Simulation summary

Compound & Space group & System & Functional & Remark & Result \\
\hline
monoclinic ordered AlP$_{0.5}$As$_{0.5}$ & Cm & uniaxially strained by +1% along [100] & PBE0 & doubtful: it includes the strain energy of another functional's geometry & energy relative to the unstrained structure 0.734 meV/atom \\
orthorhombic MoVC$_2$ & Pmma & +0.5% (010) biaxial strain & GGA-PBE & - & distance from vanadium to the furthest atom in its first coordination sphere 2.155 Å; strain perpendicular to the (010) plane -0.303 % \\